Calculated properties

Task: estimate the PBEsol+DMFT result for ZrMoN (P4/nmm).
Answer: largest lasting magnetic moment of any d shell in the paramagnetic regime 0.095 Bohr magnetons, maximum instantaneous local moment of a d shell 1.738 Bohr magnetons and ratio of the quasiparticle effective mass to the band mass 1.074

Task: estimate the PBEsol+DMFT result for WMo2Ni (I4/mmm).
Answer: largest lasting magnetic moment of any d shell in the paramagnetic regime 0.117 Bohr magnetons, maximum instantaneous local moment of a d shell 1.767 Bohr magnetons and ratio of the quasiparticle effective mass to the band mass 1.153

Q: What does PBEsol+DMFT give for Au3VSe4 (P-43m) (biaxially strained by -0.75% in the (110) plane)?
A: The largest lasting magnetic moment of any d shell in the paramagnetic regime is 0.093 Bohr magnetons and the maximum instantaneous local moment of a d shell is 1.795 Bohr magnetons.

Q: What does PBEsol+DMFT give for TaRu3 (Pm-3m)?
A: The largest lasting magnetic moment of any d shell in the paramagnetic regime is 0.142 Bohr magnetons, the maximum instantaneous local moment of a d shell is 1.548 Bohr magnetons and the ratio of the quasiparticle effective mass to the band mass is 1.200.